Computed values

Calculations on tetragonal SnBa6SiO10 (I-42m, tetragonal) with LDA (remark: doubtful: it includes the strain energy of another functional's geometry) yield an E_form of -2.90 eV/atom.

Calculations on RuPdGeSi (P21) with r2SCAN yield an E_form of -0.40 eV/atom.

With PBE, we obtain for orthorhombic GaMn2Si (Pmn21, orthorhombic) an E_form of -0.05 eV/atom.

With r2SCAN, we obtain for monoclinic Al2GaInO6 (Cm, monoclinic) (remark: doubtful: it includes the strain energy of another functional's geometry) an E_form of -2.61 eV/atom.

With LDA, we obtain for monoclinic GePbSi2C3Sn (Pm, monoclinic) an E_form of 0.62 eV/atom.

Calculations on orthorhombic GaZrHf (Ima2, orthorhombic) with LDA (remark: doubtful: it includes the strain energy of another functional's geometry) yield an E_form of -0.45 eV/atom.

With LDA, we obtain for tetragonal BiY2LaSe4 (P4/mmm, tetragonal) an E_form of -1.43 eV/atom.

With MACE-MPA-0 (machine-learned potential), we obtain for rhombohedral ZnCoAsBr (R3m, rhombohedral) (remark: doubtful: it relaxed to a cell whose proportions differ from the given one's by over 8%) an E_form of -0.13 eV/atom.